DFT results

compound & symmetry & theory & remark & mixing energy relative to TiCoGe and TiCoSi in the P31m structure [meV/atom] \\
\hline
Ti3Co3SiGe2 & #174 & SCAN & doubtful: it includes the strain energy of another functional's geometry & -0.524 \\